r2SCAN+rVV10 run on Ba₂BiNPt (space group P4/mmm) finished: mean interband ε2 from 800 to 2500 nm = 4.1
r²SCAN run on NiPtV (space group Pmmn) finished: mean interband ε2 from 800 to 2500 nm = 36
r²SCAN run on AlAu₄Ca (space group Cmcm) finished: mean interband ε2 from 800 to 2500 nm = 57
r²SCAN run on Au₂CaGaGe (space group P4/nmm) finished: mean interband ε2 from 800 to 2500 nm = 28
r²SCAN run on Ga₆Rh₅Zn (space group Immm) finished: mean interband ε2 from 800 to 2500 nm = 28
r²SCAN run on Sm4Co3Ga16 (space group P4/mmm) finished: mean interband ε2 from 800 to 2500 nm = 36
r2SCAN+rVV10 run on NiCoS4 (space group P2/m) finished: mean interband ε2 from 800 to 2500 nm = 25
r²SCAN run on MnAu3 (space group P4/mmm) finished: mean interband ε2 from 800 to 2500 nm = 37
r²SCAN run on B₂Mn₂Ti (space group I4/mmm) finished: mean interband ε2 from 800 to 2500 nm = 38
r²SCAN run on RuSc₂Zr (space group Imm2) finished: mean interband ε2 from 800 to 2500 nm = 35
r²SCAN run on C₂IrY (space group Amm2) finished: mean interband ε2 from 800 to 2500 nm = 11
r²SCAN run on MgAu8Zn2 (space group C2/m) finished: mean interband ε2 from 800 to 2500 nm = 51
r2SCAN+rVV10 run on Nb2WSe6 (space group C2/m) finished: mean interband ε2 from 800 to 2500 nm = 11
r²SCAN run on Cu₂Ga₃Hf₂ (space group Cmcm) finished: mean interband ε2 from 800 to 2500 nm = 37
r²SCAN run on Zr4C3P (space group P63/mmc) finished: mean interband ε2 from 800 to 2500 nm = 19
r²SCAN run on Ca₂Pd (space group Pnma) finished: mean interband ε2 from 800 to 2500 nm = 34
r²SCAN run on PdRh₃Sn₄ (space group Pm) finished: mean interband ε2 from 800 to 2500 nm = 23
r²SCAN run on Al₄Cu₂LaSi (space group P4/nmm) finished: mean interband ε2 from 800 to 2500 nm = 32
r²SCAN run on Al₅CuNi₄ (space group P4/mmm) finished: mean interband ε2 from 800 to 2500 nm = 11
r²SCAN run on Mg13Ir3 (space group R-3c) finished: mean interband ε2 from 800 to 2500 nm = 37
r²SCAN run on YAgAs2 (space group P4/nmm) finished: mean interband ε2 from 800 to 2500 nm = 14
r²SCAN run on Sc6InGa (space group P4/mmm) finished: mean interband ε2 from 800 to 2500 nm = 34
r²SCAN run on Ge₅Ir₃Nd₂ (space group Ibam) finished: mean interband ε2 from 800 to 2500 nm = 27
r²SCAN run on Sr3Ag3Au8 (space group Immm) finished: mean interband ε2 from 800 to 2500 nm = 36